[SevenNet-l3i5 (machine-learned potential)] Zn4Se3O (space group Amm2): energy of mixing from ZnO and ZnSe in the P42/mnm structure = 118.6 meV/atom